Computed values

Crystal  Symmetry  Theory  Volume per atom [Å³/atom]
rock-salt MgSe  Fm-3m  DFT (r2SCAN)  20